{"compound": "hexagonal germanium(IV) oxide", "system": "nitrogen substitutional on oxygen next to a nitrogen substitutional on oxygen, charge +1, C1 symmetry", "method": "PBEsol at r²SCAN's lattice", "bond length N-N (at the defect) [Å]": 1.357}